First-principles data

[HISS] C_Si–F complex near the interface between SiO₂ and the polar faces of 4H-SiC, in the 4H-SiC, 5.8 Å away from interface 1 with SiO₂, Si face (0001) (remark: one site in one model; not checked against measurements): binding energy (positive if bound) relative to a free F atom (charge +1 before and after) = 1.39 eV, binding energy (positive if bound) relative to a free F atom (charge 0 before and after) = -0.62 eV, binding energy (positive if bound) relative to a free F atom (Fermi level at mid-gap of 4H-SiC) = -0.31 eV, binding energy (positive if bound) relative to a free F atom (Fermi level at the CBM of 4H-SiC) = 1.07 eV